* CrTiC$_2$ (#166), neutral missing chromium atom, 28-atom supercell: r2SCAN meta-GGA density of states within about 0.4 eV of the Fermi level 0.467 states/eV per atom
* CdZrO$_3$ (cadmium zirconate) (#161), niobium-on-zirconium substitution, sublattice concentration 1/6: DFT (PBE) (remark: doubtful) net spin moment of the cell 0.344 μB, largest spin moment on one atom 0.189 μB
* fluorite strontium fluoride, neutral missing strontium atom, F-rich environment, 24 atoms per supercell: RPBE (remark: doubtful: it includes the strain energy of another functional's geometry) formation energy 1.84 eV
* (10$\bar{1}$0)-oriented Al$_3$Pt$_2$ surface (#164), 7.3-Å-thick slab: DFT (PBEsol) work function 4.68 eV
* (010)-oriented SnGeS$_2$ surface (#8), 3.9-Å-thick slab: r2SCAN meta-GGA (remark: doubtful: it includes the strain energy of another functional's geometry) surface energy 0.02 J/m2
* HgZnSeTe (P3m1), (11-20) surface, 4.3 Å film: vdW-DF-cx (remark: doubtful: it includes the strain energy of another functional's geometry) surface energy 0.28 J/m2
* Hf$_3$Ge$_2$ (#127), zirconium-on-hafnium substitution (4-fold site), sublattice concentration 1/18: SCAN density of states within about 0.4 eV of the Fermi level 0.624 states/eV per atom
* Hf$_8$N$_5$ (#115), neutral oxygen at an interstitial site, 26-atom supercell: r2SCAN meta-GGA largest shift of a host atom 0.031 Å
* (11$\bar{2}$0)-oriented TaHf surface (#166), 6.1-Å-thick slab: DFT (PBE) (remark: doubtful: it includes the strain energy of another functional's geometry) surface energy 2.01 J/m2
* (110)-oriented GaInPt surface (#216), 6.6-Å-thick slab: DFT (PBE) work function 4.35 eV
* V2AlC MAX phase (P63/mmc), Zn substituting for Al, 25% Zn: DFT (PBEsol) density of states within about 0.4 eV of the Fermi level 0.559 states/eV per atom
* (110)-oriented zinc-blende mercuric selenide surface, 13.0-Å-thick slab: DFT (PBEsol) ionization potential 5.24 eV [experiment: HgSe (F-43m): ionisation energy 5.8 eV (photoelectric threshold)]
* TiS (titanium(II) sulfide) (#187), (11$\bar{2}$0) surface plane, 9.8-Å-thick slab: DFT (PBE) work function 3.63 eV
* Cd$_4$SrBaAs$_4$ (#164), neutral antisite barium on the cadmium sublattice (site 1 of 2), 30-atom cell, chemical potentials of the pure elements: DFT (PBE) formation energy -0.31 eV
* C (carbon) (#227), neutral carbon interstitial, 32-atom cell, chemical potentials of the pure elements: PET-OMat-S (machine-learned potential) formation energy 9.85 eV
* TiHfN$_2$ (#123), oxygen-on-nitrogen substitution (next to 4 Hf and 2 Ti), sublattice concentration 1/16: SevenNet-l3i5 (machine-learned potential) substitution energy -1.19 eV